Simulation summary

r²SCAN+rVV10 predicts that the band of the O-H stretch of weakly hydrogen-bonded OH bonded to Hf and Si (one mode per cell) at the reacting site after the step Ta-O-H* + HfCl4 → Ta-O-HfCl3* + HCl (earlier: TaCl5 binds at O-H and loses Cl as HCl, then H2O replaces the grafted group's Cl with OH, releasing HCl (four times)) on α-cristobalite SiO2(101) with 4.9 single silanols per nm² (1.6 nm² cell) (remark: the product may have lower forms) has an average length of the bonds undergoing the stretching vibration of 0.975 Å, a Cartesian harmonic force constant k coupling the two atoms along their bond of 43.3 eV/Å² and a hydrogen-bonding distance r(H···Cl) of 2.35 Å.